According to HSE, Sc-P co-doped m-Hf0.5Zr0.5O2 (P21/c), 9.38 cat% Sc and 9.38 cat% P (fully relaxed, single Hf13Zr13Sc3P3O64 SQS) (remark: not checked against measurements) has a smallest of the three pseudocubic lattice parameters of 5.131 Å, a second-longest pseudocubic lattice parameter of 5.219 Å and a length of the longest pseudocubic cell edge of 5.377 Å. According to LDA, t-Hf0.75Zr0.25O2:Ca (P42/nmc) with 6.25% Ca on the cation sublattice and 3.12% charge-compensating V_O on the O sublattice (fully relaxed, single Hf23Zr7Ca2O62 SQS) (remark: not checked against measurements; the tetragonal cell is distorted, and is tetragonal only on average) has a smallest of the three pseudocubic lattice parameters of 5.046 Å, a second-longest pseudocubic lattice parameter of 5.049 Å and a length of the longest pseudocubic cell edge of 5.082 Å. At the GGA-PBEsol level, antipolar orthorhombic (Pbca) Hf0.5Zr0.5O2 with Ge on 6.25% of the cation sites and Ce on 6.25% of the cation sites (stress-free, one quasi-random Hf14Zr14Ge2Ce2O64 cell) (remark: not checked against measurements) shows a smallest of the three pseudocubic lattice parameters of 5.025 Å, a second-longest pseudocubic lattice parameter of 5.070 Å and a length of the longest pseudocubic cell edge of 5.226 Å. According to r²SCAN, centrosymmetric orthorhombic (Pbcn) HfO2 with La dopants on 6.25% of the metal sites and dopant-compensating vacancies on 1.56% of the O sites (polar-phase (001) in-plane lattice, ε∥ = -3%, this phase in its lowest-energy epitaxial orientation, single quasirandom Hf30La2O63 supercell) (remark: not checked against measurements) has a smallest of the three pseudocubic lattice parameters of 4.905 Å, a second-longest pseudocubic lattice parameter of 5.123 Å and a length of the longest pseudocubic cell edge of 5.815 Å. At the LDA level, Mg-W co-doped m-HfO2 (P21/c), 3.12 cat% Mg and 3.12 cat% W (fully relaxed, single Hf30MgWO64 SQS) (remark: not checked against measurements) shows a smallest of the three pseudocubic lattice parameters of 5.041 Å, a second-longest pseudocubic lattice parameter of 5.130 Å and a length of the longest pseudocubic cell edge of 5.207 Å. According to r²SCAN, tin-doped HfO2 in the polar Pca2_1 phase, Sn on 6.25% of cation sites (polar-phase (111) in-plane lattice, ε∥ = 0%, this phase in its lowest-energy epitaxial orientation, single quasirandom Hf30Sn2O64 supercell) (remark: not checked against measurements) has a smallest of the three pseudocubic lattice parameters of 5.024 Å, a second-longest pseudocubic lattice parameter of 5.059 Å and a length of the longest pseudocubic cell edge of 5.257 Å. According to r²SCAN, antipolar orthorhombic (Pbca) ZrO2 with N on 3.12% of the anion sites and compensating vacancies on 1.56% of the O sites (clamped to the polar phase's (111) plane at -2% biaxial strain, in its own lowest orientation, Zr32O61N2 cell) (remark: not checked against measurements) has a smallest of the three pseudocubic lattice parameters of 5.029 Å, a second-longest pseudocubic lattice parameter of 5.079 Å and a length of the longest pseudocubic cell edge of 5.231 Å. At the r²SCAN level, Ga:ZrO2 in the antipolar Pbca phase, 12.5 cation% Ga, with compensating V_O on 3.12% of O sites (polar-phase (001) in-plane lattice, ε∥ = 0%, this phase in its lowest-energy epitaxial orientation, single quasirandom Zr28Ga4O62 supercell) (remark: not checked against measurements) shows a smallest of the three pseudocubic lattice parameters of 5.053 Å, a second-longest pseudocubic lattice parameter of 5.054 Å and a length of the longest pseudocubic cell edge of 5.283 Å. At the LDA level, tetragonal (P42/nmc) HfO2 with Y on 3.12% of the cation sites and H on 1.56% of the anion sites (stress-free, one quasi-random Hf31YO63H cell) (remark: not checked against measurements) shows a smallest of the three pseudocubic lattice parameters of 5.010 Å, a second-longest pseudocubic lattice parameter of 5.010 Å and a length of the longest pseudocubic cell edge of 5.103 Å. According to r²SCAN, (Y, V)-codoped t-Hf0.5Zr0.5O2 (P42/nmc) with dopants on 9.38% and 9.38% of cation sites, respectively (fully relaxed, single Hf13Zr13Y3V3O64 SQS) (remark: not checked against measurements) has a smallest of the three pseudocubic lattice parameters of 5.089 Å, a second-longest pseudocubic lattice parameter of 5.115 Å and a length of the longest pseudocubic cell edge of 5.217 Å. At the LDA level, non-polar orthorhombic (Pbcn) HfO2 with S on 1.56% of the anion sites (Hf32O63S supercell, zero stress) (remark: not checked against measurements) shows a smallest of the three pseudocubic lattice parameters of 4.903 Å, a second-longest pseudocubic lattice parameter of 5.157 Å and a length of the longest pseudocubic cell edge of 5.650 Å. At the GGA-PBEsol level, La-V co-doped Pbcn HfO2 (3.12 cat.% La, 3.12 cat.% V) (fully relaxed, single Hf30LaVO64 SQS) (remark: not checked against measurements) shows a smallest of the three pseudocubic lattice parameters of 4.923 Å, a second-longest pseudocubic lattice parameter of 5.192 Å and a length of the longest pseudocubic cell edge of 5.702 Å. At the r2SCAN+rVV10 level, titanium-doped HfO2 in the polar Pca2_1 phase, Ti on 12.5% of cation sites (polar-phase (111) in-plane lattice, ε∥ = +2%, this phase in its lowest-energy epitaxial orientation, single quasirandom Hf28Ti4O64 supercell) (remark: not checked against measurements) shows a smallest of the three pseudocubic lattice parameters of 5.007 Å, a second-longest pseudocubic lattice parameter of 5.048 Å and a length of the longest pseudocubic cell edge of 5.292 Å. At the r²SCAN level, Gd:ZrO2 in the antipolar Pbca phase, 12.5 cation% Gd, with compensating V_O on 3.12% of O sites (polar-phase (001) in-plane lattice, ε∥ = +2%, this phase in its lowest-energy epitaxial orientation, single quasirandom Zr28Gd4O62 supercell) (remark: not checked against measurements) shows a smallest of the three pseudocubic lattice parameters of 5.033 Å, a second-longest pseudocubic lattice parameter of 5.224 Å and a length of the longest pseudocubic cell edge of 5.415 Å. According to LDA, Y:Hf0.5Zr0.5O2 in the antipolar Pbca phase, 12.5 cation% Y, with compensating V_O on 3.12% of O sites (polar-phase (111) in-plane lattice, ε∥ = +2%, this phase in its lowest-energy epitaxial orientation, single quasirandom Hf14Zr14Y4O62 supercell) (remark: not checked against measurements) has a smallest of the three pseudocubic lattice parameters of 5.063 Å, a second-longest pseudocubic lattice parameter of 5.115 Å and a length of the longest pseudocubic cell edge of 5.218 Å. At the r2SCAN+rVV10 level, ZrO2 in the monoclinic P21/c phase, Al substituting on 6.25% of cation sites and Cl on 3.12% of anion sites (fully relaxed, single Zr30Al2O62Cl2 SQS) (remark: not checked against measurements) shows a smallest of the three pseudocubic lattice parameters of 5.156 Å, a second-longest pseudocubic lattice parameter of 5.162 Å and a length of the longest pseudocubic cell edge of 5.391 Å.